First-principles data

Q: What does DFT-PBEsol give for the band of the bend of OH bonded to Ru and Si (one mode per cell) at the reacting site before the step O-Ru(C5H5)* + H2O → O-Ru(OH)* + CpH (earlier: RuCp2 binds at O-H and loses Cp as CpH) on (101) surface of α-cristobalite SiO<sub>2</sub> with 4.9 Q³ silanols/nm² (1.6 nm² per periodic cell) (remark: not checked against measurements)?
A: The infrared intensity (per cell, field normal to the surface) is 7.5 km/mol.